Crystal	Space group	Functional	Refractive index at 589 nm (along b)	Refractive index at 589 nm (at 28° from a)	Refractive index at 589 nm (at 53° from c)	expt.
Pb3(AsO4)2 (lead(II) arsenate)	#14	r2SCAN shifted to the HSE06 gap	2.09	2.11	2.14	refractive index = 2.14 (at 589 nm)